Within r²SCAN, a Zn atom (bonded to 4 O; to 5 O without the defect; 4.00 Å from the defect) at an O vacancy holding one H (charge +1; as H on metal; the missing O was bonded to 2 In and 1 Ga; nearest metals In at 2.0 Å, Ga at 2.0 Å, In at 2.1 Å, Ga at 3.0 Å and In at 3.5 Å) in low-density amorphous InGaZnO4 (5.24 g/cm³) (remark: such values missed their lab check; a learned potential made the glass) is found to have a ⁶⁷Zn quadrupole coupling C_Q (eQV_zz/h) of 22.8 MHz and an asymmetry ηQ of the quadrupole coupling tensor of 0.42.